Q: What does PBE give for RuNi (P3m1)?
A: The ρλ product along [001] is 8.357 10⁻¹⁶ Ω m².

Task: estimate the PBEsol result for HfTa<sub>2</sub>CN<sub>2</sub> (P3m1).
Answer: ρλ product along [001] 7.346 10⁻¹⁶ Ω m²

Q: What does PBE+D3(BJ) give for PdSTe (P3m1)?
A: The ρλ product along [001] is 16.50 10⁻¹⁶ Ω m².

Q: What does PBE give for SiPdGe (P4/nmm)?
A: The ρλ product along [001] is 7.637 10⁻¹⁶ Ω m².